HgBe7Te8 [C2, No. 5], hydrogen in an interstitial position by r2SCAN+rVV10, against HSE06's band edges => ionization energy of the deepest defect level, measured from the nearer band edge 0.79 eV, position of the defect's donor level below E_CBM 1.72 eV, EA − EV 0.79 eV, formation energy of interstitial H⁺ with the Fermi level at the valence band maximum 1.36 eV